Calculated properties

1. InGaAl3N5 (Cm), O substituting for N (next to 2 Al, 1 Ga and 1 In), 1 in 15: PBEsol energy of substitution -1.19 eV
2. HfSnS4 (hafnium tin sulfide) (P-3m1), Al_Sn, x_Al = 25%: HSE06+D3(BJ) computed largest energy gap near the Fermi level 0.511 eV, computed ε(lowest unoccupied) − ε(highest occupied) 0.000 eV
3. Cu2MnGaSe4 (copper manganese gallium selenide) (I-42m), Ge_Ga, 1 of 4 replaced: PBEsol a 5.576 Å, lattice constant c 11.00 Å, average bond length at the dopant site (4 nearest neighbors) 2.432 Å, volumetric strain based on volume per atom 0.413 %
4. HfSnGe2O8 (Imm2): PBEsol bulk modulus B_0 207 GPa
5. Ba3SrCu2Si4O14 (Cm): r2SCAN ΔE_f -2.81 eV/atom
6. Cr2AsPS8 (Cm): SCAN+rVV10 net magnetization 0.50 μ_B/atom
7. Bi2Sb4Te9 (P3m1), V_Sb^0 (site 4 of 4), 45 atoms per supercell: r2SCAN+D3(BJ) mean radial displacement of the defect's first coordination shell (positive outward) -0.005 Å, maximum host-atom displacement 0.140 Å
8. W2Co3Ni3 intermetallic (R32), (10-10) slab, film thickness 3.9 Å: PBEsol net magnetization 0.32 μ_B/atom
9. Sr2FeNiO6 (strontium iron nickel oxide) (Fm-3m): WC DOS within ~0.4 eV of E_F 0.552 states/eV per atom, maximum spin magnetic moment on a single atom 2.675 μ_B
10. Co4Ni3Pt2Cu intermetallic (Cm): PBEsol ΔE_f 0.01 eV/atom
11. KCrS2O8 (P-3), Se substituting for S, 1 in 6: MVS net spin magnetic moment per cell 8.997 μ_B, maximum spin magnetic moment on a single atom 2.863 μ_B
12. K2AuAgO4 (potassium gold silver oxide) (Amm2): vdW-DF3-opt2 (remark: doubtful) directionally averaged hole effective mass (harmonic mean) 2.445 m₀
13. RbK3Na2As2 (rubidium potassium sodium arsenide) (P3m1), (11-20) slab, film thickness 10.6 Å: HLE16 E_vac − E_CBM 2.09 eV
14. cubic inverse perovskite Ba3SnN, Sn_i^0, 40-atom simulation cell, with respect to the elemental phases: r2SCAN+SOC (remark: doubtful: it includes the strain energy of another functional's geometry) formation energy E_f -0.51 eV
15. BiSb3Te6 (Imm2), (100) surface, 4.3 Å film: HISS (remark: doubtful) DOS within ~0.2 eV of E_F 0.307 states/eV per atom
16. alpha-cristobalite BeF2 (P41212), (001) surface, 8.3 Å film: TPSS E_vac − E_CBM 2.10 eV